DFT results

* Sc4GaAl3N8 [#6]: mBJ (remark: doubtful) electron effective mass 0.40 m0